Calculated properties

When Co1 Mo2 Si8 W1 (Immm, No. 71) is calculated with revPBE (remark: doubtful: it includes the strain energy of another functional's geometry), the mixing enthalpy with respect to Cmmm WMoSi4 and Cmmm CoMoSi4 is -15.01 meV per atom.